Simulation summary

| Formula | Space group | Functional | Result |
|---|---|---|---|
| CaCu4P2 | P42/mnm | PBEsol, quasi-harmonic to first order | direction-averaged linear CTE at 300 K from PBEsol 15.5 ×10⁻⁶ K⁻¹; average α_L (PBEsol, 300–1000 K) 16.4 ×10⁻⁶ K⁻¹; Grüneisen γ (PBEsol, 300 K) 2.00; PBEsol thermal pressure coefficient at 300 K 5.52 MPa/K |
| LaRhGeSi | No. 63 | PBEsol, quasi-harmonic to first order | direction-averaged linear CTE at 300 K from PBEsol 9.1 ×10⁻⁶ K⁻¹; average α_L (PBEsol, 300–1000 K) 9.7 ×10⁻⁶ K⁻¹; Grüneisen γ (PBEsol, 300 K) 1.57 |
| Lu2NiBeB8 | Amm2 | PBEsol, quasi-harmonic to first order | direction-averaged linear CTE at 300 K from PBEsol 7.6 ×10⁻⁶ K⁻¹; average α_L (PBEsol, 300–1000 K) 9.7 ×10⁻⁶ K⁻¹; Grüneisen γ (PBEsol, 300 K) 1.47; PBEsol thermal pressure coefficient at 300 K 4.47 MPa/K |
| CsCl-type LaMg | - | PBEsol, quasi-harmonic to first order | direction-averaged linear CTE at 300 K from PBEsol 13.1 ×10⁻⁶ K⁻¹; average α_L (PBEsol, 300–1000 K) 14.1 ×10⁻⁶ K⁻¹; Grüneisen γ (PBEsol, 300 K) 1.03 |
| TmMgZn₂ | No. 225 | PBEsol, quasi-harmonic to first order | direction-averaged linear CTE at 300 K from PBEsol 15.7 ×10⁻⁶ K⁻¹; average α_L (PBEsol, 300–1000 K) 16.3 ×10⁻⁶ K⁻¹; Grüneisen γ (PBEsol, 300 K) 1.49; PBEsol thermal pressure coefficient at 300 K 3.20 MPa/K |
| MgHfN₂ | No. 166 | PBEsol, quasi-harmonic to first order | direction-averaged linear CTE at 300 K from PBEsol 9.0 ×10⁻⁶ K⁻¹; average α_L (PBEsol, 300–1000 K) 10.5 ×10⁻⁶ K⁻¹; Grüneisen γ (PBEsol, 300 K) 1.78 |
| BaRh₄Sb₁₂ | No. 204 | PBEsol, quasi-harmonic to first order | direction-averaged linear CTE at 300 K from PBEsol 8.7 ×10⁻⁶ K⁻¹; average α_L (PBEsol, 300–1000 K) 9.1 ×10⁻⁶ K⁻¹; Grüneisen γ (PBEsol, 300 K) 1.45; PBEsol thermal pressure coefficient at 300 K 2.45 MPa/K |
| MoZn9 | R-3m | PBEsol, quasi-harmonic to first order | direction-averaged linear CTE at 300 K from PBEsol 17.7 ×10⁻⁶ K⁻¹; average α_L (PBEsol, 300–1000 K) 18.2 ×10⁻⁶ K⁻¹; Grüneisen γ (PBEsol, 300 K) 2.06; PBEsol thermal pressure coefficient at 300 K 5.85 MPa/K |
| NaPdIn4 | Pmma | PBEsol, quasi-harmonic to first order | direction-averaged linear CTE at 300 K from PBEsol 23.0 ×10⁻⁶ K⁻¹; Grüneisen γ (PBEsol, 300 K) 1.88; PBEsol thermal pressure coefficient at 300 K 3.33 MPa/K |
| Nb₅B₃C | No. 63 | PBEsol, quasi-harmonic to first order | direction-averaged linear CTE at 300 K from PBEsol 4.9 ×10⁻⁶ K⁻¹; average α_L (PBEsol, 300–1000 K) 6.0 ×10⁻⁶ K⁻¹; Grüneisen γ (PBEsol, 300 K) 1.45; PBEsol thermal pressure coefficient at 300 K 3.83 MPa/K |
| BaAu₄Cd₂ | No. 58 | PBEsol, quasi-harmonic to first order | direction-averaged linear CTE at 300 K from PBEsol 17.3 ×10⁻⁶ K⁻¹; average α_L (PBEsol, 300–1000 K) 17.6 ×10⁻⁶ K⁻¹; Grüneisen γ (PBEsol, 300 K) 2.33; PBEsol thermal pressure coefficient at 300 K 4.35 MPa/K |
| Ca₄Rh₆TlP₆ | No. 229 | PBEsol, quasi-harmonic to first order | direction-averaged linear CTE at 300 K from PBEsol 11.7 ×10⁻⁶ K⁻¹; average α_L (PBEsol, 300–1000 K) 12.4 ×10⁻⁶ K⁻¹; Grüneisen γ (PBEsol, 300 K) 1.57; PBEsol thermal pressure coefficient at 300 K 3.48 MPa/K |
| La3Po4 | I-43d | PBEsol, quasi-harmonic to first order | direction-averaged linear CTE at 300 K from PBEsol 16.1 ×10⁻⁶ K⁻¹; average α_L (PBEsol, 300–1000 K) 16.5 ×10⁻⁶ K⁻¹; Grüneisen γ (PBEsol, 300 K) 2.00; PBEsol thermal pressure coefficient at 300 K 2.49 MPa/K |
| LaB₂C₄ | No. 9 | PBEsol, quasi-harmonic to first order | direction-averaged linear CTE at 300 K from PBEsol 3.1 ×10⁻⁶ K⁻¹; average α_L (PBEsol, 300–1000 K) 4.4 ×10⁻⁶ K⁻¹; Grüneisen γ (PBEsol, 300 K) 0.72; PBEsol thermal pressure coefficient at 300 K 1.22 MPa/K |
| Nb₅Sb₂Te₂ | No. 12 | PBEsol, quasi-harmonic to first order | direction-averaged linear CTE at 300 K from PBEsol 8.4 ×10⁻⁶ K⁻¹; average α_L (PBEsol, 300–1000 K) 8.8 ×10⁻⁶ K⁻¹; Grüneisen γ (PBEsol, 300 K) 1.38; PBEsol thermal pressure coefficient at 300 K 2.60 MPa/K |
| ScTi₂B₆ | No. 191 | PBEsol, quasi-harmonic to first order | direction-averaged linear CTE at 300 K from PBEsol 5.1 ×10⁻⁶ K⁻¹; average α_L (PBEsol, 300–1000 K) 7.2 ×10⁻⁶ K⁻¹; Grüneisen γ (PBEsol, 300 K) 1.27 |
| Li₄MnZr₂Br₁₂ | No. 65 | PBEsol, quasi-harmonic to first order | direction-averaged linear CTE at 300 K from PBEsol 36.6 ×10⁻⁶ K⁻¹; Grüneisen γ (PBEsol, 300 K) 1.22; PBEsol thermal pressure coefficient at 300 K 1.92 MPa/K |
| zinc-blende BeSe | F-43m | PBEsol, quasi-harmonic to first order | direction-averaged linear CTE at 300 K from PBEsol 7.2 ×10⁻⁶ K⁻¹; average α_L (PBEsol, 300–1000 K) 9.1 ×10⁻⁶ K⁻¹; Grüneisen γ (PBEsol, 300 K) 0.87 |
| Y₃PaC₂H₄ | No. 164 | PBEsol, quasi-harmonic to first order | direction-averaged linear CTE at 300 K from PBEsol 6.4 ×10⁻⁶ K⁻¹; average α_L (PBEsol, 300–1000 K) 9.0 ×10⁻⁶ K⁻¹; Grüneisen γ (PBEsol, 300 K) 1.14 |
| Mg₄Rh₇As₆ | No. 229 | PBEsol, quasi-harmonic to first order | direction-averaged linear CTE at 300 K from PBEsol 10.8 ×10⁻⁶ K⁻¹; average α_L (PBEsol, 300–1000 K) 11.5 ×10⁻⁶ K⁻¹; Grüneisen γ (PBEsol, 300 K) 1.91; PBEsol thermal pressure coefficient at 300 K 4.85 MPa/K |
| TaNbSn | No. 63 | PBEsol, quasi-harmonic to first order | direction-averaged linear CTE at 300 K from PBEsol 7.1 ×10⁻⁶ K⁻¹; average α_L (PBEsol, 300–1000 K) 7.4 ×10⁻⁶ K⁻¹; Grüneisen γ (PBEsol, 300 K) 1.69; PBEsol thermal pressure coefficient at 300 K 3.62 MPa/K |
| Na₃TmTl₄ | No. 229 | PBEsol, quasi-harmonic to first order | direction-averaged linear CTE at 300 K from PBEsol 25.2 ×10⁻⁶ K⁻¹; Grüneisen γ (PBEsol, 300 K) 1.58; PBEsol thermal pressure coefficient at 300 K 2.53 MPa/K |
| GdCo2B6 | Immm | PBEsol, quasi-harmonic to first order | direction-averaged linear CTE at 300 K from PBEsol 6.7 ×10⁻⁶ K⁻¹; average α_L (PBEsol, 300–1000 K) 8.6 ×10⁻⁶ K⁻¹; Grüneisen γ (PBEsol, 300 K) 1.48; PBEsol thermal pressure coefficient at 300 K 4.71 MPa/K |
| HoAuCd | No. 189 | PBEsol, quasi-harmonic to first order | direction-averaged linear CTE at 300 K from PBEsol 12.4 ×10⁻⁶ K⁻¹; average α_L (PBEsol, 300–1000 K) 12.8 ×10⁻⁶ K⁻¹; Grüneisen γ (PBEsol, 300 K) 1.80; PBEsol thermal pressure coefficient at 300 K 3.46 MPa/K |
| Th₂OsGe₂ | No. 12 | PBEsol, quasi-harmonic to first order | direction-averaged linear CTE at 300 K from PBEsol 10.7 ×10⁻⁶ K⁻¹; average α_L (PBEsol, 300–1000 K) 11.1 ×10⁻⁶ K⁻¹; Grüneisen γ (PBEsol, 300 K) 1.83 |
| GaSi₂As | No. 156 | PBEsol, quasi-harmonic to first order | direction-averaged linear CTE at 300 K from PBEsol 4.5 ×10⁻⁶ K⁻¹; average α_L (PBEsol, 300–1000 K) 5.3 ×10⁻⁶ K⁻¹; Grüneisen γ (PBEsol, 300 K) 0.63; PBEsol thermal pressure coefficient at 300 K 1.07 MPa/K |
| full-Heusler Ni₂ZrIn | - | PBEsol, quasi-harmonic to first order | direction-averaged linear CTE at 300 K from PBEsol 12.2 ×10⁻⁶ K⁻¹; average α_L (PBEsol, 300–1000 K) 12.7 ×10⁻⁶ K⁻¹; Grüneisen γ (PBEsol, 300 K) 2.12; PBEsol thermal pressure coefficient at 300 K 5.66 MPa/K |
| TbRu₂P₂ | No. 139 | PBEsol, quasi-harmonic to first order | direction-averaged linear CTE at 300 K from PBEsol 8.4 ×10⁻⁶ K⁻¹; average α_L (PBEsol, 300–1000 K) 9.1 ×10⁻⁶ K⁻¹; Grüneisen γ (PBEsol, 300 K) 1.84; PBEsol thermal pressure coefficient at 300 K 4.46 MPa/K |
| Fe₄ZnB₄ | No. 71 | PBEsol, quasi-harmonic to first order | direction-averaged linear CTE at 300 K from PBEsol 8.5 ×10⁻⁶ K⁻¹; average α_L (PBEsol, 300–1000 K) 10.0 ×10⁻⁶ K⁻¹; Grüneisen γ (PBEsol, 300 K) 1.54; PBEsol thermal pressure coefficient at 300 K 5.73 MPa/K |
| HoHf₃TaC₅ | No. 160 | PBEsol, quasi-harmonic to first order | direction-averaged linear CTE at 300 K from PBEsol 6.2 ×10⁻⁶ K⁻¹; average α_L (PBEsol, 300–1000 K) 7.2 ×10⁻⁶ K⁻¹; Grüneisen γ (PBEsol, 300 K) 1.71 |
| CsCl-type LuPd | - | PBEsol, quasi-harmonic to first order | direction-averaged linear CTE at 300 K from PBEsol 12.7 ×10⁻⁶ K⁻¹; average α_L (PBEsol, 300–1000 K) 13.0 ×10⁻⁶ K⁻¹; Grüneisen γ (PBEsol, 300 K) 2.00; PBEsol thermal pressure coefficient at 300 K 4.24 MPa/K |
| Li3AcBi2 | P-3m1 | PBEsol, quasi-harmonic to first order | direction-averaged linear CTE at 300 K from PBEsol 20.4 ×10⁻⁶ K⁻¹; Grüneisen γ (PBEsol, 300 K) 1.49; PBEsol thermal pressure coefficient at 300 K 2.26 MPa/K |